DFT results

We ran PBEsol ΔSCF on r²SCAN geometries on a Hf atom (bonded to 5 O at 2.05 to 2.48 Å and 1 N at 2.33 Å; 1.8 Å from the defect's centre; 2.4 Å into the amorphous HfO2 from the electrode's outer plane) at an O vacancy (2.0 Å into the amorphous HfO2 from the electrode's outer plane) in a stack of amorphous HfO2 film with TiN(001) top and bottom electrodes (remark: atoms' shifts narrowly missed their lab check; one small model of the interface; the stack has a lower, rebuilt form; a final state screened by an electron from the metal, up to 1 eV under the poorly screened one; the oxide's binding energies are probably too high) and found that its ΔE_B(Hf 4f) relative to HfF4 vapor (solid referred to the Fermi level, vapor to the vacuum level) is -8.71 eV.